DFT results

Formula; Space group; Functional; Result
Sr₃Se₂S; Immm; r²SCAN+rVV10; "electrons per atom (filled shells, Se 4p) 5.5; band centre from the valence band top (filled shells, Se 4p) -1.14 eV; electrons per atom (filled shells, S 3p) 5.5; band centre from the valence band top (filled shells, S 3p) -1.32 eV"
Eu6ReO12; R-3; DFT-r2SCAN; "electrons per atom (filled shells, Eu 5d) 1.1; band centre from the Fermi level (filled shells, Eu 5d) -3.73 eV; electrons per atom (filled shells, Eu 4f) 6.3; band centre from the Fermi level (filled shells, Eu 4f) -1.10 eV; electrons per atom (filled shells, Re 5d) 3.8; band centre from the Fermi level (filled shells, Re 5d) -6.71 eV"
Zn4(P2Se6)3; C2/m; r²SCAN+rVV10; "electrons per atom (filled shells, Zn 3d) 10; band centre from the valence band top (filled shells, Zn 3d) -6.64 eV; electrons per atom (filled shells, P 3p) 3.0; electrons per atom (filled shells, Se 4p) 4.5; band centre from the valence band top (filled shells, Se 4p) -2.61 eV"
Sr₂IrPtSn₄; Amm2; DFT-r2SCAN; "electrons per atom (filled shells, Ir 5d) 8.3; band centre from the Fermi level (filled shells, Ir 5d) -2.56 eV; electrons per atom (filled shells, Pt 5d) 9.1; band centre from the Fermi level (filled shells, Pt 5d) -3.63 eV; electrons per atom (filled shells, Sn 5s) 1.5; band centre from the Fermi level (filled shells, Sn 5s) -7.48 eV"